FeNi₂Te₃ in R-3c by r²SCAN -> formation energy from the elements -0.05 eV atom⁻¹
CaO in P63/mmc, -0.75% biaxial strain in the (0001) plane by HISS -> computed VBM–CBM gap 5.71 eV; vs measured: unstrained CaO (Fm-3m): band gap 6.9 eV (direct, optical)
Cs2SN2 in R-3m by r²SCAN (remark: without LO-TO splitting) -> highest-frequency Γ mode without LO–TO splitting 2330 cm^-1
TiZr₃Pd₂ in P4mm by r²SCAN -> cell volume per atom 19.0 Å^3/atom
Sr₂IrCu in R3m by MACE-MPA-0 (machine-learned potential) (remark: without LO-TO splitting) -> highest-frequency Γ mode without LO–TO splitting 195 cm^-1
CuAl₄Si in R-3m by OFR2 -> formation energy from the elements -0.05 eV atom⁻¹
CuInNO in Pmc2₁ by PBEsol (remark: without LO-TO splitting) -> highest-frequency Γ mode without LO–TO splitting 532 cm^-1
TaPd2Al in P4/mmm, -1% biaxial strain in the (001) plane by MS2 -> DOS within ~0.2 eV of EF 0.626 states/eV per atom, mean Fermi velocity ⟨vF⟩ 5.019 10⁵ m/s
VMo₃ in Fm-3m by PBEsol -> formation energy from the elements -0.10 eV atom⁻¹
PdPt5 in C2/m by PET-MAD-S 1.6 (machine-learned potential) -> cell volume per atom 15.3 Å^3/atom
ScNbMoGa in P4mm, +1% biaxial strain in the (110) plane, other dimensions held by PBEsol -> lowest zone-center optical phonon frequency (negative if imaginary) 117.3 cm^-1
Al₃Rh₂ in P-3m1 by optB88-vdW -> formation energy from the elements -0.86 eV atom⁻¹
HfAg in P2₁/m by MACE-MPA-0 (machine-learned potential) (remark: without LO-TO splitting) -> highest-frequency Γ mode without LO–TO splitting 173 cm^-1
LaPtSbO₆ in P312 by r²SCAN (remark: without LO-TO splitting) -> highest-frequency Γ mode without LO–TO splitting 678 cm^-1
ZrSSe in P3m1, (0001) in-plane biaxial strain of +2% by vdW-DF -> strain energy per atom 8.357 meV/atom, mean in-plane normal stress in the tension-positive convention 2.424 GPa
BaRhPO₆ in P312 by mBJ -> maximum site-projected spin moment 1.080 μB
Bi₂STeI₂ in P3m1 by rVV10 -> lowest zone-center optical phonon frequency (negative if imaginary) 18.67 cm^-1
Y₂ScZn in P4mm by HSE06 -> DOS within ~0.2 eV of EF 0.787 states/eV per atom, mean Fermi velocity ⟨vF⟩ 2.522 10⁵ m/s
ZrNi₅ in Cmmm, uniaxially strained by +0.8% along [010] by r²SCAN -> a-axis lattice constant 3.654 Å, length of lattice vector b 10.80 Å, c lattice constant 3.666 Å, theoretical density 8.832 g/cm^3, mean NN distance 2.493 Å, minimum distance from Zr to its nearest neighbors 2.588 Å
Co₄Al₃Ge in P4/mmm, (001) in-plane biaxial strain of -2% by optB86b-vdW -> magnetization M 0.14 μB/atom
Y₂RuAgC in P4/mmm by r²SCAN -> DOS within ~0.2 eV of EF 0.445 states/eV per atom
cotunnite-type CaCl2 in Pnma by r²SCAN -> formation energy from the elements -2.69 eV atom⁻¹; vs measured: CaCl2 (Pnnm): formation enthalpy -795 kJ/mol (standard enthalpy, from Born-Haber cycle data)
Mg₄RhCu in I422, applied [110]–[001] shear of +6.75% by LDA (VWN) -> DOS within ~0.2 eV of EF 0.274 states/eV per atom
Al₄N₃As in Pmm2 by PET-OMat-S (machine-learned potential) -> formation energy from the elements -0.96 eV atom⁻¹
AlCu in Cmmm by PBEsol -> DOS within ~0.4 eV of EF 0.289 states/eV per atom
V3NbC2N2 in Pmm2 by PET-OMat-S (machine-learned potential) -> lowest zone-center optical phonon frequency (negative if imaginary) 146.8 cm^-1
CuGa₇ in Fm-3m, using the AgGa₇ cell parameters by PBEsol -> DOS within ~0.2 eV of EF 0.344 states/eV per atom
Ir₂AuZn₃ in Cmmm by LDA -> DOS within ~0.2 eV of EF 0.194 states/eV per atom
KAgBiCl₆ in C2 by r²SCAN+SOC -> formation energy from the elements -1.13 eV atom⁻¹
RuNi₈ in I4/mmm by HSE06 -> DOS within ~0.2 eV of EF 0.315 states/eV per atom, spin polarization near the Fermi level -26.30 %, maximum site-projected spin moment 1.966 μB
NaScS₂ in R3m by r²SCAN -> cell volume per atom 20.4 Å^3/atom
CsRbGeBr4 in I4mm, -1% biaxial strain in the (110) plane by r²SCAN -> strain energy per atom 0.772 meV/atom, mean in-plane normal stress in the tension-positive convention -0.331 GPa